{"compound": "Mo2S3Te", "space_group": "P2/m, no. 10", "system": "neutral missing S atom (site 1 of 3), 24 atoms per supercell", "method": "HSE03", "calculated electronic gap between occupied and empty levels [eV]": 0.171}
{"compound": "Cu2ZnSiSe2Te2", "space_group": "Fmm2", "system": "Sn substituting for Si, 1 in 4", "method": "PBEsol+U", "calculated electronic gap between occupied and empty levels [eV]": 0.114}
{"compound": "CdGa4P4S", "space_group": "Cm, no. 8", "system": "Ti-for-Ga substitution (site 2 of 4), sublattice concentration 1/12", "method": "HSE06 hybrid DFT", "calculated electronic gap between occupied and empty levels [eV]": 1.492, "total spin moment ms of the cell [μB]": 1, "largest local spin magnetic moment μ_spin [μB]": 0.826}
{"compound": "K2NaCrH6", "space_group": "Fm-3m, no. 225", "system": "neutral native Cr interstitial, 30 atoms per supercell", "method": "DFT-LDA", "remark": "doubtful: the moment doesn't fit the electron count, so bands are partly filled on this k-mesh", "calculated electronic gap between occupied and empty levels [eV]": 0.000}
{"compound": "MgMoN2", "space_group": "P6_3/mmc, no. 194", "system": "vanadium-for-Mg substitution, sublattice concentration 1/8", "method": "DFT (PBEsol)", "calculated electronic gap between occupied and empty levels [eV]": 0.139}
{"compound": "Cu2HgSiSe2Te2", "space_group": "Fmm2, no. 42", "system": "In-for-Hg substitution, sublattice concentration 1/4", "method": "DFT (PBEsol)", "calculated electronic gap between occupied and empty levels [eV]": 0.000}
{"compound": "ZrSnS2Te2", "space_group": "Cm, no. 8", "method": "HSE06 hybrid DFT", "calculated electronic gap between occupied and empty levels [eV]": 0.062}
{"compound": "rocksalt tin monoselenide", "space_group": "Fm-3m, no. 225", "method": "TASK", "remark": "doubtful: the k-points may have missed a band edge, or a crossing of bands", "calculated electronic gap between occupied and empty levels [eV]": 0.048}